With dielectric-dependent r2SCAN hybrid on r2SCAN geometries, we obtain for Cl_C at the C core of the basal-plane 30° Shockley partial dislocation in SiC in P6₃mc, hexagonal (4H polytype, Burgers vector 1/3⟨1-100⟩, line along ⟨11-20⟩, glide plane (0001), core structure: glide set, with its core atoms paired along the line, one defect per 12.3 Å of line) (remark: the same calculation in r2SCAN missed its lab check in Si) a binding energy to the dislocation (positive = attractive) for a mid-gap Fermi level, charge state +1 at the core and +3 in the bulk of 3.90 eV.
Calculations on Zn on Al's site at the Al core of the 30° Shockley partial in AlAs in F-43m (Burgers vector 1/6⟨112⟩, line along ⟨110⟩, glide plane (111), core structure: glide set, with its core atoms paired along the line, one defect per 16.1 Å of line) with DFT (r2SCAN) (remark: this method missed its lab check in Si; includes the potential of a charged line, which depends on the cell) yield a defect–dislocation interaction energy, attraction counted as positive, Fermi energy 0.69 eV above the valence band edge of 1.11 eV and a defect–dislocation interaction energy, attraction counted as positive, Fermi energy 1.4 eV above the valence band edge of -0.03 eV.
With dielectric-dependent r2SCAN hybrid on r2SCAN geometries, we obtain for interstitial Ti at the Frank partial of vacancy type in Si in Fd-3m, cubic (Burgers vector 1/3⟨111⟩, line along ⟨110⟩, fault plane (111), core structure: 5/7 ring, with every atom fourfold, one defect per 15.4 Å of line) (remark: the same calculation in r2SCAN missed its lab check) a dislocation binding energy of the defect with charge +1, positive if attractive of 0.61 eV.
Calculations on substitutional Fe on the In site at the P-core 30° Shockley partial in InP in F-43m, cubic (Burgers vector 1/6⟨112⟩, line along ⟨110⟩, glide plane (111), core structure: glide set, with its core atoms paired along the line, one defect per 16.7 Å of line) with DFT (r2SCAN) (remark: this method missed its lab check in Si) yield a dislocation binding energy of the defect with charge 0, positive if attractive of 0.17 eV.
With dielectric-dependent r2SCAN hybrid on r2SCAN geometries, we obtain for Cd substituting for Al at a mixed (a+c) threading dislocation in AlN in P6₃mc, hexagonal (slip vector 1/3⟨11-23⟩, slip plane (1-100), line sense [0001], minimum-energy core found, single defect in a cell 10.0 Å long along the line) (remark: the same calculation in r2SCAN missed its lab check in Si; may not be converged with the cell's size) a dislocation binding energy of the defect with charge -1, positive if attractive of 2.35 eV.
With DFT (r2SCAN), we obtain for oxygen on the arsenic sublattice at the As core of a vacancy-type Frank partial in GaAs in F-43m, cubic (b = 1/3⟨111⟩, ξ = ⟨110⟩, SF plane (111), best core geometry from the search, supercell length 16.0 Å per defect along the line) (remark: this method missed its lab check in Si; the clean core has a lower form, which was corrected for; includes the potential of a charged line, which depends on the cell) a defect–dislocation interaction energy, attraction counted as positive, Fermi energy 0.09 eV above the valence band edge of 1.98 eV and a defect–dislocation interaction energy, attraction counted as positive, Fermi energy 0.85 eV above the valence band edge of 1.95 eV.
With DFT (r2SCAN), we obtain for substitutional Zn on the Ga site at the P-core 30° Shockley partial in GaP in F-43m, cubic (Burgers vector 1/6⟨112⟩, line along ⟨110⟩, glide plane (111), core structure: glide set, with its core atoms paired along the line, one defect per 15.4 Å of line) (remark: this method missed its lab check in Si; includes the potential of a charged line, which depends on the cell) a defect–dislocation interaction energy, attraction counted as positive, Fermi energy 0.29 eV above the valence band edge of 0.41 eV and a defect–dislocation interaction energy, attraction counted as positive, Fermi energy 1 eV above the valence band edge of 0.41 eV.
With DFT (r2SCAN), we obtain for Lomer edge dislocation with an C interstitial in Ge in Fd-3m, cubic (Burgers vector 1/2⟨110⟩, line along ⟨110⟩, glide plane (001), core structure: 5/7 ring, one defect per 16.1 Å of line) (remark: this method missed its lab check in Si; may be much too strong, as the cell's other dislocations add to the shear; the crystal between the cell's cores is strongly sheared) a dislocation binding energy of the defect with charge 0, positive if attractive of 1.72 eV.
Calculations on Co on Ga's site at the threading screw (c-type) dislocation in GaN in P63mc (Burgers vector [0001], line along [0001], lowest core structure found, one defect per 10.4 Å of line) with HSE06 on r2SCAN geometries (remark: the same calculation in r2SCAN missed its lab check in Si) yield a defect–dislocation interaction energy, attraction counted as positive, Fermi energy 1.36 eV above the valence band edge of 2.11 eV and a defect–dislocation interaction energy, attraction counted as positive, Fermi energy 3.07 eV above the valence band edge of 0.96 eV.